| Crystal | Space group | System | Theory | Remark | Result |
|---|---|---|---|---|---|
| niobium tungsten molybdenum sulfide (NbWMo2S8) | Pmm2 | -3% biaxial strain in the (010) plane, other dimensions held | GFN1-xTB (tight binding) | doubtful: it relaxed to a cell whose proportions differ from the given one's by over 8% | density of states within about 0.4 eV of the Fermi level 0.276 states/eV per atom; energy relative to the unstrained cell 18.67 meV/atom; mean in-plane stress, positive in tension -6.360 GPa |
| HfZrTi2N2 | P21 | - | r2SCAN | - | density of states within about 0.4 eV of the Fermi level 0.464 states/eV per atom |